At the r2SCAN level, PtMg3Ba [Pm-3m] shows a mean Bader atomic volume of barium of 33.3 Å^3, a mean Bader atomic volume of magnesium of 12.0 Å^3 and a mean Bader atomic volume of platinum of 67.3 Å^3. At the r2SCAN level, CoSrKH6 [F-43m] shows a mean Bader atomic volume of potassium of 18.2 Å^3, a mean Bader atomic volume of strontium of 19.5 Å^3, a mean Bader atomic volume of cobalt of 11.1 Å^3 and a mean Bader atomic volume of hydrogen of 9.7 Å^3.